Compound & Space group & System & Method & Result \\
\hline
tetragonal Au$_2$AgSn & P4/mmm & - & PBEsol & density of states within about 0.2 eV of the Fermi level 0.276 states/eV per atom; mean Fermi velocity 10.12 10⁵ m/s; shear modulus (Hill average) 23.91 GPa; Young's modulus (Hill average) 67.11 GPa; elastic constant C11 123.2 GPa; elastic constant C12 110.8 GPa \\
tetragonal Co$_2$NiAl$_3$ & P4/mmm & - & LDA & density of states within about 0.2 eV of the Fermi level 0.593 states/eV per atom \\
orthorhombic NbPt$_2$ & Immm & - & r²SCAN & density of states within about 0.2 eV of the Fermi level 0.524 states/eV per atom; mean Fermi velocity 6.406 10⁵ m/s \\
MgY3C & Pm-3m & +2% uniaxial strain along [110] & PBEsol & density of states within about 0.2 eV of the Fermi level 1.361 states/eV per atom; energy relative to the unstrained cell 2.353 meV/atom; uniaxial stress, positive in tension 1.766 GPa \\
orthorhombic SrAlPt$_2$Ga$_4$ & Amm2 & - & PBEsol & density of states within about 0.2 eV of the Fermi level 0.367 states/eV per atom \\
rhombohedral Mo$_2$Cr$_3$Fe & R-3m & at a pressure of 12 GPa & PBEsol & density of states within about 0.2 eV of the Fermi level 1.387 states/eV per atom \\
MgTaPd6 & P4/mmm & - & PBEsol & density of states within about 0.2 eV of the Fermi level 0.453 states/eV per atom; shear modulus (Hill average) 82.92 GPa; Young's modulus (Hill average) 216.2 GPa; elastic constant C11 259.9 GPa; elastic constant C12 153.1 GPa; elastic constant C13 145.7 GPa \\
CdCuVO4 & Cm & - & r2SCAN+D3(BJ) & density of states within about 0.2 eV of the Fermi level 0.400 states/eV per atom; spin polarisation near the Fermi level 51.16 %; largest spin moment on one atom 0.549 μB \\
monoclinic NbTiGeSi$_3$ & C2 & - & optB88-vdW & density of states within about 0.2 eV of the Fermi level 0.271 states/eV per atom \\
full-Heusler HfCo$_2$Ga & - & uniaxial strain ∥ [111]: -3% & HSE12 & density of states within about 0.2 eV of the Fermi level 0.323 states/eV per atom; spin polarisation near the Fermi level -40.19 %; largest spin moment on one atom 1.820 μB \\
CoRu7 & Fm-3m & - & HSE06 & density of states within about 0.2 eV of the Fermi level 0.785 states/eV per atom; shear modulus (Hill average) 225.6 GPa; Young's modulus (Hill average) 555.8 GPa; elastic constant C11 574.5 GPa; elastic constant C12 231.2 GPa; elastic constant C44 270.8 GPa \\
hexagonal BaSi$_2$ & P6/mmm & uniaxial strain ∥ [11-20]: -0.5% & PBEsol & density of states within about 0.2 eV of the Fermi level 0.580 states/eV per atom; mean Fermi velocity 5.491 10⁵ m/s; energy relative to the unstrained cell 0.067 meV/atom; uniaxial stress, positive in tension -0.222 GPa \\
tetragonal Sr$_2$NbO$_4$ & I4/mmm & uniaxial strain ∥ [110]: -1% & r2SCAN+SOC & density of states within about 0.2 eV of the Fermi level 0.413 states/eV per atom; energy relative to the unstrained cell 0.599 meV/atom; uniaxial stress, positive in tension -1.383 GPa \\
NiAs-type ScTe & - & uniaxial strain ∥ [1-100]: -1% & HSE06 & density of states within about 0.2 eV of the Fermi level 0.518 states/eV per atom; mean Fermi velocity 4.737 10⁵ m/s; energy relative to the unstrained cell 0.670 meV/atom; uniaxial stress, positive in tension -0.715 GPa \\
tetragonal YPd$_5$Sn & P4/mmm & - & HSE06 & density of states within about 0.2 eV of the Fermi level 0.156 states/eV per atom \\
rhombohedral LiNiTe$_2$ & R-3m & - & HSE06 & density of states within about 0.2 eV of the Fermi level 0.596 states/eV per atom; mean Fermi velocity 4.835 10⁵ m/s \\
hexagonal MnPtGa & P63/mmc & - & MS0 & density of states within about 0.2 eV of the Fermi level 0.340 states/eV per atom; spin polarisation near the Fermi level -3.74 %; largest spin moment on one atom 3.934 μB \\
orthorhombic HfZr$_2$N & Immm & - & LAK & density of states within about 0.2 eV of the Fermi level 0.415 states/eV per atom; mean Fermi velocity 4.429 10⁵ m/s \\
MgLa2Y & P4mm & - & PBEsol & density of states within about 0.2 eV of the Fermi level 1.253 states/eV per atom; mean Fermi velocity 2.853 10⁵ m/s \\
Pt3Zn & P4/mmm & - & LDA & density of states within about 0.2 eV of the Fermi level 0.976 states/eV per atom; mean Fermi velocity 4.006 10⁵ m/s \\
TaPtS3Se & P3m1 & - & r2SCAN+rVV10 & density of states within about 0.2 eV of the Fermi level 0.339 states/eV per atom \\
tetragonal ZrCoNiSi$_2$ & I-4m2 & uniaxial strain ∥ [001]: +2% & r2SCAN+SOC & density of states within about 0.2 eV of the Fermi level 0.415 states/eV per atom; largest spin moment on one atom 0.938 μB; largest orbital moment on one atom, in size 0.037 μB \\
tetragonal LaCuGe$_2$Si & I4mm & - & HSE06 & density of states within about 0.2 eV of the Fermi level 0.267 states/eV per atom \\
orthorhombic Zr$_2$Al$_3$ & Fdd2 & - & HSE06 & density of states within about 0.2 eV of the Fermi level 0.415 states/eV per atom \\
rhombohedral Ga$_4$AlAsSb$_4$ & R3m & - & AM05 & density of states within about 0.2 eV of the Fermi level 0.035 states/eV per atom \\
La5ScIn2N2 & I4/mmm & - & SCAN+rVV10 & density of states within about 0.2 eV of the Fermi level 0.499 states/eV per atom \\
orthorhombic PdSi & - & -1% (001) biaxial strain & HSE06 & density of states within about 0.2 eV of the Fermi level 0.211 states/eV per atom; energy relative to the unstrained cell 2.197 meV/atom; mean in-plane stress, positive in tension -2.346 GPa \\
tetragonal ZrNi$_2$Si$_2$ & I4/mmm & +1.2% (001) biaxial strain & r²SCAN & density of states within about 0.2 eV of the Fermi level 0.516 states/eV per atom; energy relative to the unstrained cell 2.863 meV/atom; mean in-plane stress, positive in tension 2.844 GPa \\
SrSn & Cmcm & - & r2SCAN+D3(BJ) & density of states within about 0.2 eV of the Fermi level 0.401 states/eV per atom; mean Fermi velocity 4.073 10⁵ m/s \\
Ir5ZnAl4 & P4/mmm & - & LAK & density of states within about 0.2 eV of the Fermi level 0.112 states/eV per atom \\
tetragonal PdAu$_2$Zn & P4mm & - & r2SCAN+rVV10 & density of states within about 0.2 eV of the Fermi level 0.284 states/eV per atom; mean Fermi velocity 9.778 10⁵ m/s \\
SrMg2InZn & I4mm & - & LDA (VWN) & density of states within about 0.2 eV of the Fermi level 0.634 states/eV per atom \\